MgZn4VO6 in #12, start: HSE06 | spin-polarised G₀W₀@HSE06 (with r2SCAN+U's spin-orbit coupling added) | HSE06+G0W0 band gap with spin-orbit coupling: 1.75 eV | splitting between majority- and minority-spin CBMs (HSE06-based G0W0, SOC included): 0.00 eV | onset of unoccupied d states measured from EC (G0W0+SOC, HSE06 starting point): 3.60 eV
Fe6GeO8 in #148, start: HSE06 | spin-polarised G₀W₀@HSE06 (with PBEsol+U's spin-orbit coupling added) | HSE06+G0W0 band gap with spin-orbit coupling: 2.80 eV | splitting between majority- and minority-spin CBMs (HSE06-based G0W0, SOC included): 0.09 eV | onset of unoccupied d states measured from EC (G0W0+SOC, HSE06 starting point): 1.04 eV
ilmenite-type NiMnO3 in #148, start: HSE06 | spin-polarised G₀W₀@HSE06 (with r2SCAN+U's spin-orbit coupling added) | HSE06+G0W0 band gap with spin-orbit coupling: 3.48 eV | splitting between majority- and minority-spin CBMs (HSE06-based G0W0, SOC included): 0.26 eV | onset of unoccupied d states measured from EC (G0W0+SOC, HSE06 starting point): 0.00 eV
Ge2V3S6 in #148, start: HSE06 | spin-polarised G₀W₀@HSE06 (with PBEsol+U's spin-orbit coupling added) | HSE06+G0W0 band gap with spin-orbit coupling: 2.27 eV | splitting between majority- and minority-spin CBMs (HSE06-based G0W0, SOC included): 0.00 eV | onset of unoccupied d states measured from EC (G0W0+SOC, HSE06 starting point): 0.96 eV
Zn7FeScO10 in #160, start: HSE06 | spin-polarised G₀W₀@HSE06 (with r2SCAN+U's spin-orbit coupling added) | HSE06+G0W0 band gap with spin-orbit coupling: 3.78 eV | splitting between majority- and minority-spin CBMs (HSE06-based G0W0, SOC included): 0.00 eV | onset of unoccupied d states measured from EC (G0W0+SOC, HSE06 starting point): 0.42 eV
CuAlCrO4 in C2/c, start: HSE06 | spin-polarised G₀W₀@HSE06 (with r2SCAN+U's spin-orbit coupling added) | HSE06+G0W0 band gap with spin-orbit coupling: 3.50 eV | splitting between majority- and minority-spin CBMs (HSE06-based G0W0, SOC included): 2.20 eV | onset of unoccupied d states measured from EC (G0W0+SOC, HSE06 starting point): 0.00 eV